Calculated properties

H2 adsorbed on Si0.5Ge0.5(100)-(2×1), with one H on each dimer atom, coverage 0.82 per nm², intact by r2SCAN+rVV10 (remark: has an imaginary mode, so may not be a minimum; one random arrangement of the alloy) => shortest adsorbate-surface H(ads)···Ge(surf) contact (non-bonded) 3.23 angstrom, largest adsorption-induced change in H-H bond length 0.003 angstrom
HF adsorbed on bare Ge(111), with adatoms and rest atoms (2×2), undissociated, 0.60 molecules/nm² by r2SCAN+rVV10 => shortest adsorbate-surface H(ads)···Ge(surf) contact (non-bonded) 2.32 angstrom, maximum change in F–H bond length upon adsorption 0.025 angstrom